Computed values

According to r2SCAN meta-GGA, an O atom (bonded to 2 In and 1 Ga; 2.67 Å from the defect) at interstitial H (charge -1; as a hydroxyl; nearest metals Zn at 2.3 Å, Ga at 2.3 Å, In at 2.5 Å, Ga at 2.8 Å and In at 2.8 Å) in a-InGaZnO4 obtained at a quenching rate of 3 K ps⁻¹ (remark: such values missed their lab check; a learned potential made the glass; it may ionize in a larger cell; metals trap two of the electrons, and in HSE06 such forms are almost never as stable as charge +1) has a quadrupole coupling C_Q of ¹⁷O of 5.06 MHz and a field-gradient asymmetry η of 0.43.

At the HISS level, a gallium dangling bond back-bonded to three arsenic atoms near the interface of HfO2 with the (110) surface of GaAs (1.0 Å into the GaAs from interface 2, the lower (110) face of GaAs against HfO2, total charge +1, reaction: Ga-H + H on an anion → bare Ga + H2) (remark: one path at one site in one model; the reactants have a lower arrangement; not checked against measurements) shows a forward barrier of 0.15 eV and a reaction energy (final less initial state) of -0.40 eV.

At the r2SCAN-D4//ωB97X-D3(BJ) level, the Cl⁻ + IrOCl2⁺ ion-pair channel of gas-phase IrOCl3 under electron impact (remark: not checked against measurements) shows a thermochemical threshold energy at 0 K of 8.14 eV.

According to ωB97X-D3(BJ), the gas-phase insertion Pt(MeCp)(CH3)3 + SiCl2 → Pt(SiCl2CH3)(MeCp)(CH3)2 has a reaction entropy at 298 K and 1 bar of -192.6 J/(mol K) and a zero-point contribution to the reaction enthalpy of 7.9 kJ/mol.

At the harmonic transition-state theory on optB88-vdW//rev-vdW-DF2 level, the elementary step CO_ads → C_ads + O_ads at the Al-terminated RuAl(100) surface (remark: the same calculation in rev-vdW-DF2 missed its lab check on barriers) shows a log10 of the forward rate constant in s⁻¹ (200 °C) of 5.3, a log10 of the forward rate constant in s⁻¹ (300 °C) of 6.3, a log10 of the forward rate constant in s⁻¹ (400 °C) of 7.0, a log10 of the backward rate constant in s⁻¹ (300 °C, per site at unit coverages) of 2.1 and a log10 of the reaction probability per collision from the gas (300 °C) of -1.7.

At the PBEsol + Boltzmann transport with a constant relaxation time level, ScCuSi in Pnma (relaxed using the r2SCAN functional, b the shortest axis and c the longest) (remark: the same calculation in r2SCAN missed its lab check on Hall coefficients for a constant mean free path) shows an ordinary weak-field Hall coefficient at 295 K (negative if electron-like) (field along a) of 4.99 ×10⁻¹⁰ m³/C, an ordinary weak-field Hall coefficient at 295 K (negative if electron-like) (field along b) of -2.79 ×10⁻¹⁰ m³/C, an ordinary weak-field Hall coefficient at 295 K (negative if electron-like) (field along c) of 11.5 ×10⁻¹⁰ m³/C and an ordinary weak-field Hall coefficient at 295 K (negative if electron-like) (averaged over directions) of 4.55 ×10⁻¹⁰ m³/C.

According to PBE0-D3(BJ)//ωB97X-D3(BJ), the gas-phase electron-impact dissociative ionization CBr2I + e⁻ → Br⁺ + CBrI + 2e⁻ (remark: not checked against measurements) has a thermochemical threshold energy at 0 K of 14.35 eV.

According to r2SCAN+rVV10, the (10-10)-oriented 180° domain wall in Al0.917Yb0.083N with the wurtzite structure (IDB* zigzag wall, one random alloy configuration, 216-site supercell) has a lattice constant a (of a single domain) of 3.157 Å and a lattice constant c (of a single domain) of 5.022 Å.

According to HSE06 ΔSCF on r2SCAN+rVV10 geometries, a C atom (bonded to O and 2 C; one of 4 alike) of gaseous bis(acetylacetonato)zinc (Zn(acac)2) (isolated, in vacuum) (remark: its lab check passed, but lacked some of these elements) has a core-level C 1s binding energy (from the vacuum level, calibrated to one measured line) of 292.63 eV and a core-level C 1s binding-energy shift (relative to C bonded to 4 H in gaseous CH4) of 1.79 eV.

At the CCSD(T)//ωB97X-D3(BJ) level, the gas-phase abstraction pathway from TaI5 + SiCl3 to TaI4 + SiCl3I (remark: the same calculation in ωB97M-V missed its lab check on transition metals' reaction enthalpies; strong spin-orbit coupling is left out) shows a reaction enthalpy at 298 K of -120.5 kJ/mol.

At the a collision-limit estimate on ωB97M(2)//PBE0-D3(BJ) level, the gas-phase reaction MoO2(NMe2)2 → MoO2(NMe2) + NMe2 (remark: not checked against measurements) shows a log10 of an upper bound on the high-pressure rate constant in s⁻¹ (200 °C) of -16.5, a log10 of an upper bound on the high-pressure rate constant in s⁻¹ (300 °C) of -10.1 and a log10 of an upper bound on the high-pressure rate constant in s⁻¹ (400 °C) of -5.6.

At the r2SCAN+rVV10 level, the reaction O-SiMe3* + SiH2Cl2 → O-SiH2Cl* + SiMe3Cl (inhibitor's displacement; following O-H* + SiMe3(NMe2) → O-SiMe3* + HNMe2; the grafted Si is bonded to one O of the surface) on α-cristobalite SiO2(101) with 4.9 single silanols per nm² (1.63 nm² cell) (remark: not checked against measurements) shows an activation barrier (from the adsorbed state) of 2.19 eV, a transition-state energy (relative to the separated reactants) of 1.76 eV and an overall barrier (largest rise from any state to a later one, desorption included) of 2.19 eV.

According to r2SCAN+rVV10//rev-vdW-DF2, the reaction CH3N(CH3)CH2CHN(CH3)CH3* → CH3N(CH3)CH2CH* + N(CH3)2* on Si-terminated CoSi2(111) (remark: the same calculation in rev-vdW-DF2 missed its lab check) has an activation barrier from the adsorbed reactant of 0.68 eV.

At the scalar-relativistic MP2 level, the Ru + Ir system (two neutral atoms in free space) (lowest-lying state found, unrestricted orbitals) (remark: unlike r2SCAN's) shows a net number of unpaired spins (1 Å apart) of 5.

At the binary-encounter-Bethe (BEB) theory on Hartree-Fock orbitals with an ωB97M-V threshold level, gaseous acac (name: the neutral radical of the acetylacetonato ligand) (remark: not checked against measurements) shows a total electron-impact ionization cross section at 70 eV of 12.7 Å², a total electron-impact ionization cross section at 100 eV of 12.8 Å², a total electron-impact ionization cross section at 200 eV of 10.7 Å², a total electron-impact ionization cross section at 500 eV of 6.49 Å² and a total electron-impact ionization cross section at 1000 eV of 3.99 Å².

At the r2SCAN+rVV10 level, HfO2 in the tetragonal P42/nmc phase with 3.12% lutetium and 3.12% tantalum substitution on the cation sublattice (relaxed lattice parameters and positions (zero stress), one Hf30LuTaO64 SQS, no configurational averaging) (remark: this method missed its lab check) shows an energy relative to the polar Pca21 phase of 75.4 meV per formula unit.

According to LAK + Boltzmann transport with a constant mean free path, Au3Cd in Pm-3m (crystal structure from r2SCAN) (remark: the same calculation in r2SCAN missed its lab check) has an ordinary weak-field Hall coefficient at 295 K (negative if electron-like) of -0.526 ×10⁻¹⁰ m³/C.

At the PBEsol ΔSCF on r2SCAN geometries level, F on O's site next to a vacancy of O in cubic Y2O3 in Ia-3 (charge +1, atom: Y with 4 O at 2.22 to 2.30 Å and 1 F at 2.35 Å, 2.3 Å from the defect) (remark: such values missed their lab check, which had only other elements) shows a core-level Y 3d binding-energy shift (relative to the same site in the perfect crystal) of 0.15 eV and a core-level Y 3d binding-energy shift (relative to the mean over Y's sites in the perfect crystal) of 0.12 eV.

At the r2SCAN+rVV10 level, CF2 on the 2×1 Si(100) surface, each dimer half NH2- and half H-terminated, with the NH2 ends all on one side of the row (coverage 0.85 × 10¹⁴ cm⁻², molecular state) (remark: at best metastable, as a reacted form is lower in r2SCAN+rVV10; some Bader basins are ill defined) shows a net Bader charge on the adsorbate of -0.34 e.

According to HSE06+rVV10 on r2SCAN+rVV10 geometries, one Cu atom on free-standing monolayer 1T-HfS2 with one S vacancy in the upper face (remark: the same calculation in r2SCAN+rVV10 missed its lab check) has a binding energy (at its deepest site, against the free atom, positive if bound) of 3.35 eV, an energy relative to the free atom (at the transition state for passing through) of -1.57 eV, an energy relative to an adatom on the pristine sheet (at its deepest site) of -0.95 eV and an energy relative to an adatom on the pristine sheet (at the transition state for passing through) of 0.83 eV.

According to a collision-limit estimate on r2SCAN-D4//PBE0-D3(BJ), the gas-phase reaction Cu(hfac)(CO) → Cu(hfac) + CO (hfac: hexafluoroacetylacetonato) (remark: not checked against measurements) has a log10 of an upper bound on the high-pressure rate constant in s⁻¹ (200 °C) of -4.5, a log10 of an upper bound on the high-pressure rate constant in s⁻¹ (300 °C) of -0.6 and a log10 of an upper bound on the high-pressure rate constant in s⁻¹ (400 °C) of 2.1.

According to r2SCAN+rVV10, orthorhombic Pca2₁ ZrO2 (in-plane cell vectors of the polar phase's (001) plane scaled by 0% biaxial strain, own orientation of lowest energy) has a volume per cation site of 33.90 Å³ and a mean in-plane stress (positive if tensile) of 0.0 GPa.

At the self-consistent HSE06 on r2SCAN+rVV10 geometries level, a shorted capacitor of wurtzite GaN (0001) between N-ended NbN(111) electrodes (8 cation planes thick, rock-salt NbN strained to fit the film, abrupt single-domain model) (remark: not checked against measurements; a hybrid is unreliable in the metal) shows an out-of-plane electric field in the film (negative if it opposes the polarization) of -2.4 MV/cm.

According to r2SCAN+rVV10, a free-standing (101) slab of polar orthorhombic (Pca21) HfO2 with 8 cation layers (polar axis [001], adsorbates: Cl⁻ (positive face) and H⁺ (negative face), 1 each per 36 Å²) (remark: not checked against measurements) has a mean bond length of O bound to 2 cations (at the polarization's negative face) of 1.97 Å, a mean Bader charge of O bound to 2 cations (at the polarization's negative face) of -1.25 e, a mean bond length of O bound to 3 cations (at the polarization's negative face) of 2.13 Å, a mean Bader charge of O bound to 3 cations (at the polarization's negative face) of -1.32 e, a mean bond length of OH bound to 2 cations (at the polarization's negative face) of 2.22 Å and a mean Bader charge of OH bound to 2 cations (at the polarization's negative face) of -0.70 e.